DFT results

Mg2LiNi3In2 in #115 by r2SCAN+rVV10 (remark: doubtful: it includes the strain energy of another functional's geometry) → ΔE_f -0.21 eV atom⁻¹
Pb2BiTaO6 in #123, at 6 GPa by r²SCAN → volume per atom 14.6 A^3/atom
La2ScAl3O9 in Cmmm by GGA-PBE → computed E_gap 2.22 eV
Ni5Au2 in #12, -3% biaxial strain in the (001) plane by GGA-PBE → volume per atom 12.7 A^3/atom